Simulation summary

Compound; Method; Energy relative to the starting structure [eV]
Si: the Si(001) surface with 4 O and 1 H added, structure 775575; r2SCAN; -0.21